Computed values

rhombohedral Nb2Ni3Si (R-3m), Ni_Nb⁰, 24-atom cell, chemical potentials of the pure elements / r2SCAN meta-GGA / formation energy: 0.17 eV
Sr3LaPd4 (P4/mmm), neutral Sr vacancy (8-fold site), 32-atom cell, from the pure elements / DFT (PBEsol) / formation energy: 2.47 eV
Ta2O5 (Cmmm), neutral Ta interstitial, 28-atom cell, Ta-rich / r2SCAN meta-GGA / formation energy: 3.11 eV
Ag4Al7 (P1), neutral Ag vacancy (site 4 of 4), 33-atom cell, Al-rich / HSE06 hybrid DFT (remark: doubtful: it includes the strain energy of another functional's geometry) / formation energy: 0.56 eV
Zr2RuZn3 (R-3m), neutral Zr-on-Ru antisite, 24-atom cell, from the pure elements / HSE06 hybrid DFT (remark: doubtful: it includes the strain energy of another functional's geometry) / formation energy: 1.28 eV
cubic Ti6Sn2O (Fm-3m), V_Sn⁰, 36-atom cell, chemical potentials of the pure elements / HSE06 hybrid DFT (remark: doubtful: it includes the strain energy of another functional's geometry) / formation energy: 2.73 eV
orthorhombic ordered Mg0.75Cd0.125Zn0.125O (Cmmm), V_O⁰ (next to 5 Mg and 1 Zn), 32-atom cell, chemical potentials of the pure elements / r²SCAN+rVV10 / formation energy: 6.70 eV
monoclinic Hf2Zr5C3N4 (Cm), V_Zr⁰ (site 1 of 5), 42-atom cell, chemical potentials of the pure elements / DFT (PBEsol) / formation energy: 8.47 eV
rhombohedral InAl6Sb7 (R3m), V_Al⁰ (site 6 of 6), 42-atom cell, chemical potentials of the pure elements / BEEF-vdW (remark: doubtful: it includes the strain energy of another functional's geometry) / formation energy: 2.20 eV
tetragonal BaPdAgSb2 (P4/nmm), V_Ba⁰, 30-atom cell, chemical potentials of the pure elements / MACE-MPA-0 (machine-learned potential) / formation energy: 3.62 eV
tetragonal Ba2TaRuO6 (P4/mmm), C_i⁰, 30-atom cell, chemical potentials of the pure elements / HSE06 hybrid DFT (remark: doubtful: it includes the strain energy of another functional's geometry) / formation energy: 2.91 eV
trigonal La3FeAl3Si2 (P31m), V_Al⁰, 27-atom cell, chemical potentials of the pure elements / BEEF-vdW (remark: doubtful: it includes the strain energy of another functional's geometry) / formation energy: 1.84 eV
InGa5P6 (Pm), neutral Li interstitial, 24-atom cell, from the pure elements / DFT (PBEsol) / formation energy: 0.46 eV
cubic ScTaFe4 (F-43m), Fe_Sc⁰, 24-atom cell, chemical potentials of the pure elements / HSE06 hybrid DFT (remark: doubtful: it includes the strain energy of another functional's geometry) / formation energy: 0.07 eV
orthorhombic ordered Si0.5Ge0.25Sn0.25 (I212121), Si_Sn⁰, 32-atom cell, chemical potentials of the pure elements / optB88-vdW (remark: doubtful: it includes the strain energy of another functional's geometry) / formation energy: -0.42 eV
IrPt2Al3 (I4/mmm), neutral Al vacancy (next to 4 Al, 2 Ir and 6 Pt), 24-atom cell, from the pure elements / optB88-vdW (remark: doubtful: it includes the strain energy of another functional's geometry) / formation energy: 1.27 eV
trigonal ordered Hf0.6Zr0.4S1.8Se0.2 (P3m1), V_S⁰ (site 5 of 9), 45-atom cell, chemical potentials of the pure elements / r²SCAN+D3(BJ) / formation energy: 3.90 eV
monoclinic ZrCu7Al5 (C2), V_Cu⁰ (site 1 of 3), 26-atom cell, chemical potentials of the pure elements / HSE06 hybrid DFT (remark: doubtful: it includes the strain energy of another functional's geometry) / formation energy: 1.60 eV
monoclinic Zn3Al2Zr3N8 (Cm), V_Zr⁰ (site 2 of 2), 32-atom cell, chemical potentials of the pure elements / DFT-LDA (remark: doubtful: it includes the strain energy of another functional's geometry) / formation energy: 10.47 eV
trigonal Sr3Al2SnO9 (P-3m1), H_i⁰, 45-atom cell, chemical potentials of the pure elements / r2SCAN meta-GGA / formation energy: -1.66 eV
trigonal MoSTe (P3m1), Mo_Te⁰ (site 1 of 3), 36-atom cell, chemical potentials of the pure elements / DFT-LDA (remark: doubtful: it includes the strain energy of another functional's geometry) / formation energy: 3.98 eV
tetragonal ordered Ba0.0625Sr0.9375 (P4/mmm), V_Sr⁰ (site 3 of 7), 32-atom supercell, Sr-rich conditions / MACE-MPA-0 (machine-learned potential) / formation energy: 0.93 eV
triclinic Cs2GeSe4 (P-1), V_Cs⁰ (site 1 of 2), 28-atom cell, chemical potentials of the pure elements / HSE06 hybrid DFT (remark: doubtful: it includes the strain energy of another functional's geometry) / formation energy: 4.03 eV
tetragonal ZrTaV2Ge2 (P4mm), Ta_V⁰, 24-atom cell, chemical potentials of the pure elements / HSE06 hybrid DFT (remark: doubtful: it includes the strain energy of another functional's geometry) / formation energy: 0.34 eV
trigonal YbMgSn (P31m), V_Yb⁰, 27-atom cell, chemical potentials of the pure elements / SCAN (remark: doubtful: it includes the strain energy of another functional's geometry) / formation energy: 2.89 eV
SrAgIn2Sn (I4mm), neutral Ag interstitial, 25-atom cell, from the pure elements / r2SCAN meta-GGA / formation energy: 1.64 eV
monoclinic PdCuP2O7 (C2), V_O⁰ (site 1 of 4), 33-atom cell, chemical potentials of the pure elements / HSE06 hybrid DFT (remark: not the ground state; doubtful: it includes the strain energy of another functional's geometry) / formation energy: 3.87 eV
hexagonal Sr2NiCuP2 (P-6m2), V_P⁰ (next to 3 Cu), 24-atom cell, chemical potentials of the pure elements / vdW-DF-cx (remark: doubtful: it includes the strain energy of another functional's geometry) / formation energy: 3.55 eV
monoclinic SrIrZnO5 (C2/c), Ir_Zn⁰, 32-atom cell, chemical potentials of the pure elements / r²SCAN+D3(BJ) (remark: doubtful) / formation energy: 2.76 eV
orthorhombic VNbO4 (Pmma), v_Nb⁰, 24-atom cell, chemical potentials of the pure elements / HSE06 hybrid DFT (remark: doubtful: it includes the strain energy of another functional's geometry) / formation energy: 4.52 eV
trigonal Ti2CuAl3 (P3m1), V_Ti⁰ (next to 6 Al and 6 Ti), 24-atom cell, chemical potentials of the pure elements / DFT-LDA (remark: doubtful: it includes the strain energy of another functional's geometry) / formation energy: 2.58 eV
tetragonal V3W5 (P4/mmm), neutral vanadium antisite on the W site (next to 5 V and 9 W), 32-atom supercell, V-rich conditions / PET-OMat-S (machine-learned potential) / formation energy: -0.04 eV